Calculated properties

According to PBE, the B2 MgRh (110) surface has a surface energy per unit area of 1.5 J/m2. At the r2SCAN+rVV10 level, the Li₂PtGa (331) surface (F-43m) shows a surface energy per unit area of 1.1 J/m2. According to r2SCAN, the Ba₂Pd₃Tl (10-11) surface (R-3m) has a surface energy per unit area of 0.4 J/m2. At the vdW-DF3-opt2 level, the AgBiCl₆ (111) surface (C2) (remark: perhaps lowered by a distortion) shows a surface energy per unit area of 0.2 J/m2.